First-principles data

compound & symmetry & method & remark & result \\
\hline
monoclinic In₅Se₈Tl & C2/m & r2SCAN+rVV10 & - & avg. Bader vol. (Tl) 33.0 Å³; avg. Bader vol. (In) 17.8 Å³; avg. Bader vol. (Se) 31.8 Å³ \\
cubic Ga₇Sr₈ & P2₁3 & DFT-r2SCAN & metallic, and in good metals electrons carry most of the heat & bulk/shear modulus ratio 1.46; longitudinal acoustic velocity 3.82 km s⁻¹; transverse acoustic velocity 2.29 km s⁻¹; Debye-averaged speed of sound 2.53 km s⁻¹; Debye temp. 237 K; κ_min 0.46 W m⁻¹ K⁻¹ \\